Simulation summary

Calculations on a Cl-for-Se substitution (Cl_Se) (next to 1 Be) in BeMgSe₂ (Cm, no. 8) (on 1 of 24 sublattice sites) with DFT (PBEsol) yield a total magnetic moment per cell of 1 μ_B and a highest spin magnetic moment among all atomic sites of 0.158 μ_B.